Calculated properties

At the rev-vdW-DF2 level, Co(CO)$_{4}$ adsorbed on the CH$_{3}$CH(CH$_{2}$)CH$_{3}$-precovered (2.2 nm⁻²), Al/Co-terminated CoAl(110) surface (0.91 nm² cell) (remark: it may split as it lands) shows a nearest-neighbor distance from adsorbate Co to surface Co of 2.50 angstrom, a d$_{min}$(Co–Al), adsorbate Co to surface Al of 2.67 angstrom, a d$_{min}$(C–Co), adsorbate C to surface Co of 1.81 angstrom, a longest cobalt-carbon bond length in the adsorbate of 2.02 angstrom and a longest carbon-oxygen bond length in the adsorbate of 1.19 angstrom.